Simulation summary

## loss of one H atom from adsorbed CH3CH(CH3)OH to the Ru(0001) surface, leaving CH3CH(CH2)OH* and H*, at a CO precoverage of 9.8 per nm², periodic surface cell of 1.02 square nanometres
harmonic transition-state theory on rev-vdW-DF2 results
remark: this method missed its lab check on clean surfaces' barriers; may be too fast, as any rise to the separated fragments isn't counted
log10 of the forward rate constant in s⁻¹ (200 °C): 2.9
log10 of the forward rate constant in s⁻¹ (300 °C): 4.5
log10 of the forward rate constant in s⁻¹ (400 °C): 5.7

## a shorted capacitor of polar (Pca21) HfO2 (001) between Ti-ended TiN(111) electrodes, 8 cation planes thick, rock-salt TiN strained to fit the film, abrupt single-domain model, polarization counted from cubic fluorite, with 1 O removed for each outermost cation at its top interface, polarized away from the top interface
LDA on r²SCAN+rVV10 geometries results
remark: the same calculation in HSE06 missed its lab check
electron barrier (interface that the polarization points away from): 1.05 eV
electron barrier (interface that the polarization points toward): 1.07 eV
hole barrier (interface that the polarization points away from): 3.25 eV
hole barrier (interface that the polarization points toward): 3.23 eV

## wurtzite GaN co-doped with Mg (25% of cation sites) and Ge (25% of cation sites), zero stress, single Ga24Mg12Ge12N48 SQS, lowest-energy unconstrained switching path found, 48 f.u. reversed
PBEsol results
remark: not checked against measurements
switching barrier: 99.6 meV per formula unit

## transition state of the gas-phase abstraction Sc(acac)3 + CH3 → Sc(CH3C(O)CHC(CH2)O)(acac)2 + CH4, doublet path; acac: acetylacetonate
ωB97X-D3(BJ) results
magnitude of the imaginary frequency: 1677 cm-1
total Hirshfeld charge on the first reactant's atoms: -0.01 e
net spin population on the first reactant's atoms: 0.46

## reactant complex of the gas-phase ligand exchange V(N(CH3)2)4 + AlCl3 → V(N(CH3)2)3Cl + Al(N(CH3)2)Cl2, spin doublet
ωB97X-D3(BJ) results
entropy at 298 K and 1 bar relative to the separated reactants: -190.6 J/(mol K)
total Hirshfeld charge on the first reactant's atoms: 0.32 e
net spin population on the first reactant's atoms: 0.99

## C (Fd-3m), C_i, charge -2, Cs symmetry, local vibrational mode: the 2nd highest of 3 found about its light atoms
HSE06 at r²SCAN's lattice results
remark: the structure may be metastable in r2SCAN
harmonic wavenumber: 1618 cm-1

## amorphous In-Ga oxide (In:Ga = 1:5), Ga atom (bonded to 5 O; 3.70 Å from the defect) at an O vacancy (charge 0; the missing O was bonded to 3 Ga; nearest metals Ga at 1.5 Å, Ga at 1.8 Å, Ga at 2.4 Å, Ga at 2.9 Å and In at 3.6 Å)
r²SCAN results
remark: such values missed their lab check; a learned potential made the glass
quadrupole coupling C_Q of ⁷¹Ga: 18.5 MHz
field-gradient asymmetry η: 0.68

## diffusion of the pair of substitutional Cl and a vacancy on Si sites along the (101) twin boundary in MnP-type NiSi
PBEsol results
remark: not checked against measurements
segregation energy from the same defect in bulk NiSi (negative if bound): -0.73 eV